Computed values

o-hafnium dioxide (Pca2₁, #29), nearest-neighbor La(Hf)–V(O) pair, charge 0, spin 1/2, on the O site with 3 Hf at a mean 2.10 Å, about C1 symmetry, nucleus: Hf with 6 O at 2.04 to 2.20 Å, with the most spin
functional: HSE06
remark: hardly checked against measurements for such a metal; the electron may be partly the host's own; the orbital term is left out, and may be large; the isotropic part lacks core polarization
isotropic hyperfine coupling constant of ¹⁷⁷Hf: 164 MHz
¹⁷⁷Hf anisotropic hyperfine parameter b (A∥ = a + 2b): 12.0 MHz

β-Si₃N₄ (0001) surface with NH₂ and NH densities of 6.0 and 6.0 nm⁻², respectively, reaction N-SiH2(NEt2)* + NH2 → N-SiH2(NH2)* + NEt2 (ligand's substitution by a radical; following N-H* + SiH2(NEt2)2 → N-SiH2(NEt2)* + HNEt2; the grafted Si is bonded to one NH of the surface), cell cross-section 1.50 nm² parallel to the surface
functional: transition-state theory on HSE06-D3(BJ)//r2SCAN+rVV10
remark: not checked against measurements
log10 of the reaction rate per free site in s⁻¹ from the gas at 1 Torr and 100 °C: 1.0
log10 of the reaction rate per free site in s⁻¹ from the gas at 1 Torr and 200 °C: 1.2
log10 of the reaction rate per free site in s⁻¹ from the gas at 1 Torr and 300 °C: 1.3
log10 of the reaction rate per free site in s⁻¹ from the gas at 1 Torr and 400 °C: 1.4
log10 kIS→TS (k in s⁻¹, IS = start of the path) at 100 °C: 7.4
log10 kIS→TS (k in s⁻¹, IS = start of the path) at 200 °C: 8.2

the reaction HCOOH* → HCO* + OH* on Mo(321) precovered with 10.8 F per nm², 1.11 nm² cell
functional: rev-vdW-DF2
remark: this method missed its lab check on clean surfaces' barriers; any barrier to entering the layer is left out
transition-state energy relative to the gas-phase reactant: -0.23 eV

AlCl2F adsorbed on Al-terminated NiAl(100)
functional: RPBE//rev-vdW-DF2
remark: the same calculation in rev-vdW-DF2 missed its lab check
E_ads (negative if bound): -1.98 eV
formation energy w.r.t. Al(s) + HCl(g) + HF(g) + H₂(g): -5.09 eV

a-In-Ga-O (cation ratio In:Ga = 1:5), Ga atom (bonded to 4 O at 1.81 to 1.87 Å), sample 4, generated by quenching, no defect introduced
functional: LAK on r2SCAN geometries
remark: such values missed their lab check; a learned potential made the glass
⁷¹Ga C_Q: 10.3 MHz

the gas-phase abstraction SiH(CH3)3 + CH3 → Si(CH3)3 + CH4
functional: r2SCAN-D4//ωB97X-D3(BJ)
ΔrH(298 K): -42.8 kJ mol⁻¹

diamond cubic silicon (Fd-3m, #227), nearest-neighbor Au(Si)–Cᵢ pair, most stable configuration of each charge state
functional: DD-r2SCAN
remark: the spin is unsure
defect relaxation volume for q = 0: 6.9 Å^3
lowest (most negative or least positive) strain derivative of the formation energy among defect orientations, (001) biaxial tension, q = 0: -135 meV/%
upper bound over defect orientations of the formation energy change per unit tensile biaxial strain in the (001) plane, defect charge 0: 108 meV/%
dE_f/dε for uniaxial stress ∥ [110] (ε > 0 in tension, q = 0, min. over orientations): -109 meV/%
highest slope of formation energy vs. tensile strain among defect orientations, uniaxial stress along [110], charge 0: 101 meV/%

2H-aluminum nitride, nearest-neighbor Li(Al)–Ti(Al) pair, charge -2, spin 1/2, about Cs symmetry, nucleus: N with 3 Al at 1.86 to 1.87 Å and 1 Ti at 2.16 Å, 2.16 Å from the atom with the most spin
functional: r2SCAN on HSE06 geometries
¹⁴N NQCC: 0.17 MHz
net spin within the atom's Voronoi cell: 0.030 electrons

one Cl atom on free-standing monolayer h-BN with a tetravacancy centred on a missing N (the N and its three neighbours) whose 6 edge atoms are O, at the TS for diffusion through the layer
functional: r2SCAN+rVV10
substrate deformation energy: 0.30 eV
total m_spin: 1 Bohr magnetons

rhombohedral lanthanum aluminum oxide (R-3c, #167), Cr(Al) defect, M_tot = 1 μ_B at q = +2, M_tot = 2 μ_B at q = +1
functional: HISS
generalized coordinate change ΔQ, charge states +2/+1: 1.57 amu^½ Å
largest atomic displacement between the +2 and +1 charge states: 0.10 Å

the product complex of the gas-phase ligand exchange HfH2F2 + SiH4 → HfH3F + SiH3F, singlet
functional: PBE0-D3(BJ)//ωB97X-D3(BJ)
remark: not checked against measurements
enthalpy change from the free reactants at 298 K: 79.0 kJ mol⁻¹

4H-silicon carbide, nearest-neighbor C(Si)–V(Si) pair, Si h site and Si k site, spin polarization 0 μB at q=0, 1 μB at q=-1, metastable atomic arrangement at q=-1
functional: HISS
remark: the spin is unsure; may be a broken-symmetry spin state
generalized coordinate change ΔQ, charge states 0/-1: 0.93 amu^½ Å
largest atomic displacement between the 0 and -1 charge states: 0.13 Å

added oxygen atom in amorphous Ti₄₂C₁₇N₄₁, averaged over supercells, no ZPE correction
functional: r2SCAN
remark: not checked against measurements; a most stable site has a host atom moved to another place, and a lower one may have been missed; an unconverged hop may be higher; a cell of the glass isn't fully settled; the settled glass's own saddles weren't calculated, which makes the barrier unsure; for H in metallic glasses such barriers are mostly above the measured ones; a learned potential made the glass
activation energy for diffusion: 3.40 eV

the gas-phase dissociative ionization e⁻ + MnCp(C2H4)(CO)2 → MnCp(CO)2⁺ + C2H4 + 2 e⁻
functional: ωB97M-V//ωB97X-D3(BJ)
remark: not checked against measurements; the double hybrid and the other functionals disagree; a ground state's spin is unsure
0 K thermochemical threshold energy: 7.67 eV

low-density amorphous structure of InGaZnO₄ at 5.24 grams per cubic centimetre, Ga atom (bonded to 4 O; 3.98 Å from the defect) at an O vacancy with one H 2.5 Å away (charge -1; as H on metal; the missing O was bonded to 2 In and 2 Zn; the metals nearest to the vacant site are In at 1.7 Å, Zn at 1.8 Å, In at 2.1 Å, Zn at 2.3 Å and Ga at 3.4 Å)
functional: HSE06 on r2SCAN geometries
remark: such values missed their lab check; a learned potential made the glass; it may ionize in a larger cell; metals trap two of the electrons, and in HSE06 such forms are almost never as stable as charge +1
⁷¹Ga C_Q: 5.8 MHz

tris(silyl)amine on bare Pd(111), coverage 0.95 per nm², reacted: split into Si3NH6 (on Pd) and 3 × H (on Pd), 3 Si-H bonds opened
functional: vdW-DF2
remark: the same calculation in r2SCAN+rVV10 missed its lab check
energy change on reactive adsorption of the gas-phase molecule (negative if exothermic): -2.36 eV

surface SiH₃N(CH₃)₂ splitting into N(CH₃)₂ and SiH₃, all adsorbed, on Co/Si-terminated CoSi(100) precovered with 4.3 PF₃ per nm², 1.17 nm² of surface per periodic cell
functional: harmonic transition-state theory on rev-vdW-DF2
remark: this method missed its lab check on clean surfaces' barriers; only an estimate, as no saddle converged; may be too fast, as any rise to the separated fragments isn't counted
decadic logarithm of the reactive sticking coefficient at 300 °C in the absence of blocking by the layer: -14.5

unmodified RuAl (110) surface, ordered monolayer of the carboxylic acid C8H8O2 (R-COOH → RCOO* + ½ H2, R = benzyl)
functional: optB88-vdW on rev-vdW-DF2 geometries
remark: this kind of calculation missed its lab check; r2SCAN+rVV10's magnetism here may be an artefact; at one density or more, a ring has leant over, and binds through its carbons
more stable of the coverages 3.19 and 3.99 by energy per molecule: 3.99 molecules/nm²

elementary step HCOOH* → HCOO* + H* on Ru(0001) precovered with 1.9 cyclopentadienyl groups per nm², 1.59 nm² of surface per periodic cell
functional: RPBE//rev-vdW-DF2
activation energy from the adsorbed reactant: 0.17 eV
reverse activation barrier from the separately adsorbed products: 1.29 eV

bixbyite indium sesquioxide, P(O) defect, charge +2, spin 1/2, about C1 symmetry, nucleus: P with 1 O at 1.61 Å and 3 In at 2.36 to 2.74 Å, part of the defect and with the most spin
functional: PBEsol on HSE06 geometries
remark: this charge is never the stable one
net spin within the atom's Voronoi cell: 0.529 electrons

MoSi₂ (molybdenum disilicide) (I4/mmm, #139), isolated [100] wire in vacuum, 2.04 nm in diameter,, 78 atoms/cell, cell formula Mo₂₆Si₅₂, 300 K, I ∥ wire axis
functional: RPBE on rescaled r2SCAN geometries
remark: not checked against measurements; functionals differ widely on its moments; its moments gain little, and may vanish with more k-points
ballistic conductance Gb: 13.4 G₀
conductance per unit cross-section in the ballistic limit: 0.314 ×10¹⁵ S/m²
(G_bal/A)/(G_bal/A)_bulk: 2.82
bulk-normalized conductivity (CRTA, same τ as bulk): 1.27
relative contribution of the majority spin channel to the total ballistic conductance: 47 %

unpassivated GaAs(110) surface, etch step *GaBr + HBr(g) → *GaBr-Br + H (on 1 As), where Br is shared with Ga (HBr splitting its H-Br bond; once the site has reacted with 1 HBr), computational cell spanning 1.35 nm² in the surface plane
functional: r2SCAN+rVV10
remark: the molecule first splits at other atoms; the saddle covers only a later part of the step
change in surface-normal dipole per cell at the TS vs. the pre-reaction surface (outward positive): 0.00 e Å

a-InGaZnO (In:Ga:Zn = 2:1:3), Zn atom (with a share of the trapped electrons; neighbours O at 1.92, 2.02 and 2.05 Å; nearest metal In at 2.55 Å; 6.4 Å from the defect) at an O vacancy holding one H (charge -1; as H on metal; the missing O was bonded to 3 In and 1 Zn; nearest metals In at 2.0 Å, Zn at 2.4 Å, In at 2.4 Å, In at 2.5 Å and Zn at 2.9 Å)
functional: LAK ΔSCF on r2SCAN geometries
remark: not checked against measurements; a learned potential made the glass; metals trap two of the electrons, and in HSE06 such forms are almost never as stable as charge +1; includes a lasting rearrangement of the glass; without the cell's charged background, about 0.2 eV higher per unit of positive charge
core-electron binding energy shift ΔCEBE of Zn 2p from the Zn mean in the defect-free film: 0.24 eV

gaseous MoCl4(thf)2, name: tetrachlorobis(tetrahydrofuran)molybdenum
functional: binary-encounter-Bethe (BEB) theory on Hartree-Fock orbitals with an ωB97M-V threshold
remark: not checked against measurements; its ionization threshold is unsure
kiz (Maxwellian, Te = 2 eV): 8.3e-16 m³/s
kiz (Maxwellian, Te = 3 eV): 7e-15 m³/s
kiz (Maxwellian, Te = 5 eV): 4.7e-14 m³/s
kiz (Maxwellian, Te = 10 eV): 2.6e-13 m³/s

a-InGaZnO (In:Ga:Zn = 1:4:1), O atom (bonded to 3 Ga; to 3 Ga and 1 Zn without the defect; 2.86 Å from the defect) at interstitial H (charge -1; as a hydroxyl; nearest metals Ga at 2.4 Å, Zn at 2.5 Å, Ga at 2.8 Å, In at 2.8 Å and Zn at 3.0 Å)
functional: r2SCAN
remark: such values missed their lab check; a learned potential made the glass; metals trap two of the electrons, and in HSE06 such forms are almost never as stable as charge +1
¹⁷O quadrupole coupling C_Q (eQV_zz/h): 5.27 MHz
asymmetry ηQ of the quadrupole coupling tensor: 0.26

CO on hydroxylated α-Al₂O₃ (0001) with 5.1 on-top OH and 5.1 bridging OH groups per nm², 0.73 intact molecules per nm²
functional: r2SCAN+rVV10
q_ads (Bader, net): 0.00 e
adsorption-induced change in vacuum level, ΔE_vac: -0.08 eV

sphalerite-type cadmium telluride, Re(Cd) defect, M_tot = 1 μ_B at q = +2, M_tot = 0 μ_B at q = +1
functional: r2SCAN
remark: such barriers missed their lab check, and real ones can be far lower
classical electron-capture energy barrier from the crossing of the configuration-coordinate curves, initial charge +2: 0.89 eV
electron capture barrier from Marcus theory (initial charge state +2): 1.23 eV
Eb (Marcus), hole capture, q = +1: 0.00 eV

rutile magnesium fluoride, Er(Mg) defect
functional: r2SCAN with HSE06 band edges
remark: a further charge may be stable; this method missed its lab check
highest stable charge state: 1 e
lowest thermodynamically stable charge state: 0.00 e

α-cristobalite SiO2(101) with 4.9 F per nm², etch step (*O)3SiF + HF(g) + NH3(g) → (*O)2SiF2 + *OH + NH3(g) (HF breaking the Si-O back bond, with NH3 as the proton's relay), 1.63 nm² cell
functional: r2SCAN+rVV10
zero-point contribution to the pre-reaction co-adsorption energy of the two molecules: 0.16 eV
zero-point energy correction to the reaction energy from separated reactants to separated products: 0.09 eV

MgZnO₂(Pmc21):In_Mg 6.25%, 1.3×10²¹ cm⁻³, periodically doped ordered alloy, neutral impurities, r2SCAN cell parameters from before doping, excluding SOC
functional: TASK on r2SCAN geometries
remark: not checked against measurements
EF − EC (rigid-band approximation, undoped host at the same electron concentration): 1.021 eV
N(EF) of the undoped host with rigid bands filled to the same electron concentration: 2.3e+21 per eV per cm³

wurtzite gallium(III) nitride, nearest-neighbor Cd(Ga)–Liᵢ pair, charge +1, spin 1/2, about Cs symmetry, nucleus: N with 4 Ga at 1.94 to 1.95 Å, 2.98 Å from the atom with the most spin, mean of 2 alike
functional: PBEsol on HSE06 geometries
a_iso(¹⁴N): 1.42 MHz
¹⁴N anisotropic hyperfine constant b (A∥ = a + 2b): 2.37 MHz
¹⁴N NQCC: 0.26 MHz
net spin within the atom's Voronoi cell: 0.045 electrons

the reaction OCHC(C)CHO* → CHC(C)CHO* + O* on Ir(100)
functional: optB88-vdW//rev-vdW-DF2
remark: not checked against measurements
reaction energy at infinite separation of the adsorbed species: 0.68 eV